DFT results

Formula  Space group  Functional  Remark  Net moment [μB/atom]
CaMgAgEu  F-43m, cubic  LDA+U+SOC  not the ground state  1.81